First-principles data

- Ca6SSe3Te2 in C2/m: DFT-HSE06 formation energy -2.07 eV/atom
- Hg2Mg5S7 in I-4m2: DFT-HSE06 formation energy -1.19 eV/atom
- Mn5CoIn6 in Immm: DFT-r2SCAN (remark: doubtful: it includes the strain energy of another functional's geometry) formation energy 0.04 eV/atom
- Mo4Cu3Ni3 in P3m1: DFT-PBEsol formation energy 0.22 eV/atom
- Zr4TiC2Se in P-6m2: r2SCAN+rVV10 formation energy -0.93 eV/atom
- Ag3NbS3Se in R3m: DFT-r2SCAN formation energy -0.56 eV/atom
- Cu3BiTe4 in P-43m: MACE-MPA-0 (machine-learned potential) formation energy -0.09 eV/atom
- BaSr4Mg4 in I4/mmm: SevenNet-l3i5 (machine-learned potential) (remark: doubtful: it relaxed to a cell whose proportions differ from the given one's by over 8%) formation energy -0.01 eV/atom